{"formula": "orthorhombic VAl2", "sg": "Cmmm, orthorhombic", "xc": "HSE06", "computed energy band gap [eV]": 0.00}
{"formula": "triclinic Cd2Mg3ZnSe6", "sg": "P1, triclinic", "xc": "MACE-MPA-0 (machine-learned potential)", "atomic volume [Å3/atom]": 27.5}
{"formula": "Ta3WCo2", "sg": "Fmm2", "case": "-0.75% biaxial strain in the (001) plane", "xc": "PBEsol+DMFT", "maximum PM-phase persistent d-shell moment [Bohr magnetons]": 0.068, "largest instantaneous d-shell moment m_inst [Bohr magnetons]": 1.439, "quasiparticle mass enhancement factor m*/mb": 1.075}
{"formula": "rhombohedral CdHgZn2Te4", "sg": "R3m, rhombohedral", "xc": "HSE06", "atomic volume [Å3/atom]": 32.1}
{"formula": "hexagonal CoTe", "sg": "P63/mmc, hexagonal", "xc": "PBEsol", "theoretical density [g/cm3]": 9.272, "mean NN distance [Å]": 2.576, "unit-cell edge length a [Å]": 3.852, "c-axis length [Å]": 5.201, "average distance from the Co site to its 6 nearest neighbors [Å]": 2.576, "experimental value": "density 8.8 g/cm³ (hexagonal, 298 K), a = 3.88, c = 5.37 Å (B8)"}
{"formula": "trigonal RbLaPbF6", "sg": "P3, trigonal", "xc": "LDA", "remark": "doubtful: it includes the strain energy of another functional's geometry", "enthalpy of formation [eV/atom]": -3.45}
{"formula": "monoclinic Sr2Pb4Sb3As", "sg": "Cm, monoclinic", "xc": "PET-OMAD-S (machine-learned potential)", "minimum optical phonon frequency ω_min at the Γ point (imaginary modes negative) [cm-1]": 24.89}
{"formula": "trigonal TiNb2Au9", "sg": "P-3m1, trigonal", "xc": "PBEsol", "minimum optical phonon frequency ω_min at the Γ point (imaginary modes negative) [cm-1]": 27.92}